DFT results

β-PdZn (space group P4/mmm) was studied in r²SCAN+rVV10//rev-vdW-DF2 (remark: not checked against measurements; counts from a falsely ferromagnetic state of an element), where its enthalpy of formation at 298 K (harmonic approximation) equals -0.597 eV atom⁻¹.
H$_2$O adsorbed at the bare (10$\bar{1}$0) face of β-Si$_3$N$_4$ (molecular adsorbate, areal density 0.76 nm⁻²) was studied in RPA@PBEsol//r²SCAN+rVV10 (remark: not checked against measurements), where its electronic adsorption energy ΔE$_{ads}$, exothermic negative equals -1.35 eV.
gaseous HfCl2(NEtMe) (name: dichloro(ethylmethylamido)hafnium) was studied in ωB97M-V//ωB97X-D3(BJ) (remark: not checked against measurements), where its ionization energy without geometry relaxation equals 6.94 eV, its first adiabatic ionization energy (cation relaxes to a rearranged structure) equals 6.41 eV, its EA_vert equals 0.74 eV, its EA (adiabatic) equals 0.84 eV and its vertical detachment energy of the anion equals 1.04 eV.
Within r²SCAN + transition-state theory with r²SCAN vibrations, Al$_3$Y (space group P6$_3$/mmc) (Al-rich by 0.2 at.%) (remark: this method missed its lab check on diffusion in compounds; a lower path may exist) is found to have an activation energy for net-transport (non-tracer) diffusion of whole formula units in the basal plane at 300 °C of 3.66 eV, a base-10 logarithm of the in-plane (basal) formula-unit diffusion coefficient for net, non-tracer transport, in cm²/s, at 100 °C of -51.3, a base-10 logarithm of the in-plane (basal) formula-unit diffusion coefficient for net, non-tracer transport, in cm²/s, at 300 °C of -34.0, a base-10 logarithm of the in-plane (basal) formula-unit diffusion coefficient for net, non-tracer transport, in cm²/s, at 400 °C of -29.3, a frequency factor for net diffusion of entire formula units perpendicular to the c axis (not tracer diffusion) of 0.01 cm²/s and an activation volume of the effective mass-transport diffusion coefficient of complete formula units, non-tracer, ⊥ c of 1.23 atomic volumes.